Calculated properties

In5Ga3P4Sb4 [Pm]; MACE-MPA-0 (machine-learned potential); longitudinal speed of sound in a polycrystal 4.099 km/s; transverse speed of sound in a polycrystal 2.149 km/s; elastic Debye temperature 233.4 K
scrutinyite-type tin dioxide (100) surface, t_film = 9.6 Å; GGA-PBE; surface energy 1.48 J/m²